{"compound": "gas-phase ion-pair dissociation e⁻ + BiOCl → BiCl⁺ + O⁻ + e⁻", "method": "r2SCAN-D4//ωB97X-D3(BJ)", "remark": "not checked against measurements", "thermochemical threshold at 0 K [eV]": 10.27}
{"compound": "Si(111) with one H on each top Si atom", "system": "etch step (*Si)3SiH + H2O(g) → (*Si)3Si(OH) + H2(g) (H2O replacing H), surface area of 1.15 nm² per cell", "method": "HSE06-D3(BJ)//r2SCAN+rVV10", "remark": "not checked against measurements", "ΔE_ads before reaction (negative if bound) [eV]": -0.12, "reaction energy from the separated reactants to the separated products [eV]": -0.46, "reaction energy from the separated reactants to the adsorbed products, before desorption [eV]": -0.52, "E_des of the gaseous product [eV]": 0.06}
{"compound": "aqueous-phase scission of the yttrium–oxygen bond in Y(OH)₂(H₂O)-OY(OH)₂(H₂O) (a molecular model for Y₂O₃) by H₂O₂ (whose oxygen–oxygen bond stays intact)", "system": "3 additional explicit water molecules, 1 M etchant, pathway in which the metal first binds the incoming group", "method": "LC-ωPBE-D3(BJ)/SMD//B3LYP-D4", "remark": "this method missed its lab check; includes the metal's uptake of water; the metal may hold too few waters; forms with a further bridge, which can be much lower, were left out", "G(product complex) − G(separated reactants) at 25 °C [kJ mol⁻¹]": -41.4}
{"compound": "CdTe", "space_group": "#216", "system": "coherent twin boundary on (111), rotation-type twin, compressed by 3% perpendicular to the fault plane, constant-stress enthalpy including the work term", "method": "LDA on r2SCAN geometries", "change in electron potential energy across the fault in the direction of the cation face [eV]": 0.004}
{"compound": "Ta(CH₃)₃(NH₃)Cl₂* → Ta(CH₃)₂(NH₃)Cl₂* + CH₃* on TaN(10-11) (ε phase, N-term.)", "method": "optB88-vdW//rev-vdW-DF2", "remark": "the same calculation in rev-vdW-DF2 missed its lab check; the barrier may be far too high, as the path may not begin at the reactant's lowest pose", "reaction barrier measured from the adsorbed reactant [eV]": 0.65}
{"compound": "bare α-MoO3(010)", "system": "ligand transfer O* + SF4 → O-SF3* + F*, which hands F to a top Mo atom (originally bonded to 6 O), 1.29 nm² cell", "method": "transition-state theory on ωB97M-V//r2SCAN+rVV10", "remark": "not checked against measurements; a lower path may exist; the slab may be too thin", "log10 of the gas-surface reaction rate per open site in s⁻¹ at 1 Torr and 150 °C, gas phase as the initial state": -7.7, "log10 of the gas-surface reaction rate per open site in s⁻¹ at 1 Torr and 250 °C, gas phase as the initial state": -6.1, "log10 of the gas-surface reaction rate per open site in s⁻¹ at 1 Torr and 350 °C, gas phase as the initial state": -5.0, "log10 of the unimolecular rate constant in s⁻¹ at 150 °C, adsorbed state to transition state": 0.0, "log10 of the unimolecular rate constant in s⁻¹ at 250 °C, adsorbed state to transition state": 2.1, "log10 of the unimolecular rate constant in s⁻¹ at 350 °C, adsorbed state to transition state": 3.6}
{"compound": "Ir(111) with 3.9 F per nm² on its terrace", "system": "etch step *IrF + *F → IrF2(g) (the Ir is an adatom, and takes F from the terrace), 1.02 nm² cell", "method": "transition-state theory on rev-vdW-DF2//r2SCAN+rVV10", "remark": "not checked against measurements; a higher saddle may lie on the way; a structure isn't fully relaxed; the products lie above the transition state", "log10 of the rate constant of the barrier-crossing step at 25 °C, with k in s⁻¹": 1.6, "log10 of the rate constant of the barrier-crossing step at 250 °C, with k in s⁻¹": 6.2, "log10 of the rate constant of the barrier-crossing step at 600 °C, with k in s⁻¹": 8.6}
{"compound": "hydrogen interstitial defect in a-In-Zn-O, In/Zn = 1/1", "system": "162-atom model no. 2", "method": "HISS + transition-state theory with r2SCAN prefactors", "remark": "a learned potential made the glass; the activation energy is too high, to judge by measurements", "activation energy E_a for diffusion of the defect with charge +1 between 100 and 400 °C [eV]": 1.31, "log10 of the diffusion pre-exponential factor D_0 in cm²/s, charge state +1, 100 to 400 °C": -1.4}
{"compound": "originally bare TiN(100) in which 5.6 N per nm² were replaced by 3 Cl apiece", "system": "reaction N(surface) + 3 HCl(g) → 3 Cl(surface) + NH3(g), surface area of 0.71 nm² per cell", "method": "r2SCAN+rVV10", "remark": "not checked against measurements; a rebuilt layer, which a real surface needn't reach", "mean differential reaction energy over the range from zero to this coverage [eV]": -2.27, "mean energy change of the reaction on going from 2.8 nm⁻² to this coverage [eV]": -1.29}
{"compound": "NbF₃ adspecies on the Si termination of NbSi₂(10-12)", "method": "detailed balance with unit sticking on optB88-vdW//rev-vdW-DF2", "remark": "the same calculation in rev-vdW-DF2 missed its lab check on binding energies; the surface itself rearranges; some starts fell apart, so it may be short-lived", "log10(k_d/s⁻¹) for desorption at 200 °C": -16.7, "log10(k_d/s⁻¹) for desorption at 300 °C": -10.5, "log10(k_d/s⁻¹) for desorption at 400 °C": -6.2}
{"compound": "gaseous ZnO", "system": "name: zinc monoxide", "method": "B2GP-PLYP-D3(BJ)//ωB97X-D3(BJ)", "remark": "not checked against measurements", "vertical detachment energy (VDE) of the anion [eV]": 2.17}
{"compound": "amorphous ternary oxide containing indium and zinc in a mole ratio of 1 to 2", "system": "Zn atom (with a share of the trapped electrons; neighbours O at 1.86, 1.87 and 1.95 Å; nearest metal Zn at 3.09 Å; 2.55 Å from the defect) at an O vacancy (charge 0; the missing O was bonded to 1 In and 3 Zn; nearest metals In at 1.3 Å, Zn at 1.7 Å, Zn at 2.4 Å, Zn at 2.6 Å and Zn at 3.5 Å)", "method": "r2SCAN meta-GGA", "remark": "a learned potential made the glass", "s-electron gain inside the atomic sphere vs. the same atom with no defect": 0.05}
{"compound": "Si DB with N_2O backbonding near the Si₄O₅N₂/Si(001) interface", "system": "1.9 Å into the amorphous Si4O5N2 from interface 1, total charge 0, reaction: Si• + NH3 → Si-NH2 + H", "method": "RPBE", "remark": "one path at one site in one model; the bonds that change differ from those named; the released atom ends up bonded, not free; not checked against measurements", "E_TS − E(DB⁰) − E(NH₃, gas) [eV]": 0.75, "E_FS relative to neutral DB + NH₃(g) [eV]": -0.15}
{"compound": "InGaZnO₄ (amorphous, quench rate = 3 K/ps)", "system": "Zn atom (neighbours O at 1.97, 2.05, 2.14 and 2.32 Å; H at 1.65 Å; nearest metal Zn at 2.70 Å; 1.65 Å from the defect) at interstitial H (charge -1; as H on metal; nearest metals Zn at 1.6 Å, Zn at 1.8 Å, Ga at 3.0 Å, Zn at 3.4 Å and Zn at 3.4 Å)", "method": "LAK on r2SCAN geometries", "remark": "such values missed their lab check; a learned potential made the glass; usually not the lowest form at this charge; includes a lasting rearrangement of the glass", "⁶⁷Zn NMR quadrupolar coupling parameter C_Q [MHz]": 21.2, "asymmetry η_Q of the quadrupole coupling tensor": 0.67}
{"compound": "Si(110) surface with its remaining dangling bonds terminated by H", "system": "reaction Cl* + H* → HCl(g) (recombinative desorption) at two bonded surface atoms (Si-Cl and Ge-H), A = 1.25 nm² per surface cell", "method": "rev-vdW-DF2//r2SCAN+rVV10", "remark": "r2SCAN+rVV10 missed its lab check on barriers", "reaction barrier [eV]": 2.18, "reverse barrier height with respect to the products in their adsorbed state [eV]": 0.07, "energetic span of the reaction path, desorption included (largest rise from any state to a later one) [eV]": 2.36}
{"compound": "wurtzite Zn₀.₆₇Mg₀.₃₃O with scandium substituted on 4.17% of cation sites and a compensating cation-vacancy concentration of 2.08% of cation sites", "system": "σ = 0, monodomain, single SQS configuration, Zn₂₉Mg₁₆Sc₂O₄₈", "method": "r2SCAN+rVV10", "remark": "this method missed its lab check", "d31 piezoelectric coefficient [pm/V]": -10.1, "d15 piezoelectric coefficient [pm/V]": -9.5}